Computed values

With hybrid DFT (HSE06), we obtain for Fe substituting for Mo (site 1 of 3) in WMo3S6Te2 in Pm (1 in 6) a calculated gap between the highest occupied and lowest unoccupied levels of 0.031 eV, a total magnetization of the cell of 2 Bohr magnetons and a largest single-site spin moment (m_max) of 3.159 Bohr magnetons.
Calculations on a 2D slab of monoclinic ordered Hf0.25Zr0.25Ti0.5S2 in C2/m (2 layers) with DFT (r2SCAN) yield an ionisation energy of 6.36 eV.
Calculations on the (001) surface of V5Ru2 in C2/m (13.1 Å film) with DFT (PBEsol) yield a specific surface energy of 3.25 J/m2.
Calculations on a neutral As_i center in hexagonal Fr3As in P6_3/mmc (24-atom cell) with DFT (r2SCAN) yield a DOS within ~0.4 eV of E_F of 1.132 states/eV per atom.
Calculations on a 2D slab of monoclinic InTaOBr4 in C2 (1 layer) with DFT (PBEsol) yield a m_h* (harmonic average over directions) of 0.448 m₀.
Calculations on the (111) face of cubic Hf3Si in Pm-3m (12.2 Å film) with r2SCAN+SOC yield a work function Φ of 4.08 eV.
With DFT (r2SCAN), we obtain for tetragonal Ta2NbGa2 in P4/mbm a DOS within ~0.4 eV of E_F of 0.343 states/eV per atom.
With PET-OMat-S (machine-learned potential), we obtain for trigonal CdBiSb in P3m1 a K_0 of 28 GPa.
Calculations on a neutral V_Zr center (8-fold site) in hexagonal Zr10Ga3Sb3 in P-62m (32-atom cell) with DFT-LDA yield a DOS within ~0.4 eV of E_F of 0.703 states/eV per atom.
Calculations on the (110) face of cubic InNiSb in F-43m (6.6 Å film) with SG4 (remark: doubtful: it includes the strain energy of another functional's geometry) yield a specific surface energy of 0.86 J/m2.
Calculations on the (110) surface of Ti5Ru3 in P4/mmm (8.6 Å film) with r2SCAN+SOC yield a DOS within ~0.2 eV of E_F of 0.668 states/eV per atom.
Calculations on Ba4SnPbBi5 in Pm with AM05 (remark: doubtful: it includes the strain energy of another functional's geometry) yield a formation energy of -0.66 eV atom⁻¹.
Calculations on tetragonal TiW4Si10 in I4/mmm with hybrid DFT (HSE06) yield a DOS within ~0.4 eV of E_F of 0.148 states/eV per atom.
With DFT (r2SCAN), we obtain for the (110) face of tetragonal GeP (10.0 Å film) a work function Φ of 4.35 eV.
Calculations on monoclinic ordered Zn0.4Hg0.6Se0.2Te0.8 in C2 with DFT (r2SCAN) (remark: doubtful: the gap is so narrow that the bands may be inverted) yield a m_h* (harmonic average over directions) of 0.057 m₀.
Calculations on a sheet of LiScI4 in C2/m (1 layer) with TM (remark: doubtful: it includes the strain energy of another functional's geometry) yield a formation energy of -1.46 eV atom⁻¹.
With DFT (PBEsol), we obtain for tetragonal CaMg2InO in P4/mmm a mean atomic volume of 18.4 Å3/atom.
Calculations on hexagonal Ti3Co2Al3 in P-62m with WC yield a DOS within ~0.2 eV of E_F of 0.496 states/eV per atom.
With hybrid DFT (HSE06), we obtain for the (11-20) surface of BaIrPdO6 in P312 (5.2 Å film) a magnetization M of 0.11 μB/atom.
With DFT (r2SCAN), we obtain for a neutral Ta vacancy (site 5 of 7) in Ta13Mo3 in Amm2 (32-atom cell) a DOS within ~0.4 eV of E_F of 1.051 states/eV per atom.
With WC, we obtain for a Cs_Ba center in orthorhombic Ba2Au3AgGa4 in C222 (1 in 6) a DOS within ~0.4 eV of E_F of 0.520 states/eV per atom.
Calculations on a N_B center (9-fold site) in monoclinic Ba2Pd5B4 in C2/m (1 in 12) with DFT (PBEsol) yield a DOS within ~0.4 eV of E_F of 0.284 states/eV per atom.
With HISS, we obtain for a neutral Ge_Sn center (site 1 of 4) in monoclinic ordered Sn0.4Ge0.6 in Cm (30-atom cell) a DOS within ~0.4 eV of E_F of 0.030 states/eV per atom.
Calculations on the (010) face of orthorhombic Ti3Nb in Amm2 (4.7 Å film) with SevenNet-l3i5 (machine-learned potential) (remark: doubtful) yield a specific surface energy of 1.53 J/m2.